{"compound": "NbCoNiSi2", "space_group": "I-4m2", "method": "DFT (LDA)", "near-Fermi-level density of states (DOS, window half-width ≈ 0.2 eV) [states/eV per atom]": 0.791, "highest spin moment of any atom [μ_B]": 0.000}
{"compound": "Fr2ZnF5", "space_group": "P4/mmm", "system": "+1% uniaxial strain along [110]", "method": "DFT-PBEsol", "remark": "doubtful: the average over energy may be far from the value at the Fermi level itself, and can even change the other way", "near-Fermi-level density of states (DOS, window half-width ≈ 0.2 eV) [states/eV per atom]": 0.890}
{"compound": "V3Ru", "space_group": "Immm", "method": "DFT-PBEsol", "near-Fermi-level density of states (DOS, window half-width ≈ 0.2 eV) [states/eV per atom]": 0.640, "average band velocity magnitude at E_F [10⁵ m/s]": 4.425, "isotropically averaged Drude plasma energy [eV]": 5.844, "ρ × λ (directional average) [10⁻¹⁶ Ω m²]": 8.047}
{"compound": "Ir2CoNi", "space_group": "C2/m", "system": "+0.75% strain applied along the [100] axis", "method": "DFT (r2SCAN)", "near-Fermi-level density of states (DOS, window half-width ≈ 0.2 eV) [states/eV per atom]": 0.986, "average band velocity magnitude at E_F [10⁵ m/s]": 3.964, "degree of spin polarisation around E_F [%]": -21.34, "highest spin moment of any atom [μ_B]": 2.105, "E(ε) − E(0) [meV/atom]": 0.871, "σ (uniaxial, tension positive) [GPa]": 3.012}
{"compound": "Zr2TiPtSi4", "space_group": "Pm", "method": "DFT (r2SCAN)", "remark": "doubtful: the average over energy may be far from the value at the Fermi level itself, and can even change the other way", "near-Fermi-level density of states (DOS, window half-width ≈ 0.2 eV) [states/eV per atom]": 0.374}
{"compound": "YPd2Al", "space_group": "P63/mmc", "system": "at a pressure of 3 GPa", "method": "optB86b-vdW", "near-Fermi-level density of states (DOS, window half-width ≈ 0.2 eV) [states/eV per atom]": 0.551}
{"compound": "WFe5", "space_group": "P-62m", "method": "hybrid DFT (HSE06)", "near-Fermi-level density of states (DOS, window half-width ≈ 0.2 eV) [states/eV per atom]": 0.698, "modulus of rigidity (Hill average) [GPa]": 167.7, "Young's modulus E in the Hill approximation [GPa]": 430.5, "single-crystal elastic constant C11 [GPa]": 553.5, "single-crystal elastic constant C12 [GPa]": 263.3, "single-crystal elastic constant C13 [GPa]": 181.6}
{"compound": "NiCo2GeSi2", "space_group": "P4mm", "system": "same cell size and shape as RuCo2GeSi2", "method": "DFT-PBEsol", "near-Fermi-level density of states (DOS, window half-width ≈ 0.2 eV) [states/eV per atom]": 0.667, "degree of spin polarisation around E_F [%]": -19.99, "highest spin moment of any atom [μ_B]": 0.251}